Formula, System, Functional, Remark, +1/0 trap level above the silicon valence band edge [eV], 0/-1 trap level above the silicon valence band edge [eV]
a Si vacancy near the interface of SiO2 on Si(110), "1.0 Å into the Si from interface 1, at a site bonded to 1 O + 3 Si", TASK, one site in one model; includes a wider rearrangement of the stack; the same calculation in HSE06 missed its lab check, 0.02, 0.77